compound; space group; case; functional; theoretical smallest valence-to-conduction band gap at the same k-point [eV]
CBr2Se4; Pna21; +1.5% uniaxial strain along [010]; DSH; 3.157
PtSSe; P63mc; -; LAK; 1.195
C5H11NO5; Cc; at 4 GPa; DD-r2SCANH; 9.192
Ag2ZnGeS2Se2; Fmm2; -; r2SCAN0; 2.041